- amorphous InGaZnO4 (a-InGaZnO4), O atom (neighbours Ga at 1.89 Å (which has 4 O), Zn at 1.96 Å (4 O), Zn at 1.99 Å (4 O), Zn at 2.00 Å (4 O)), pristine, quenched model 6, 1 eV broadening, energies calibrated against the measured ZnO peak: r2SCAN with half a core hole (remark: not checked against measurements; a learned potential made the glass) O K-edge XAS peak cross-section (1st of 2 peaks) 1.41 Mb, absolute height of the 2nd of 2 peaks in the oxygen K-edge absorption spectrum 0.60 Mb